DFT results

the decomposition of adsorbed Ir(acac)2 to adsorbed Ir(CH$_3$C(O)CC(CH$_3$)O)(acac) and adsorbed atomic hydrogen on Ir(211) (acac: acetylacetonate) was studied in harmonic transition-state theory on RPBE//rev-vdW-DF2, where its log10 of the rate constant of the forward reaction in s⁻¹ at 200 °C equals 4.2, its log10 of the rate constant of the forward reaction in s⁻¹ at 300 °C equals 5.9, its log10 of the rate constant of the forward reaction in s⁻¹ at 400 °C equals 7.0 and its base-10 logarithm of the per-site reverse rate constant in s⁻¹ at 300 °C and unit coverages equals -2.2.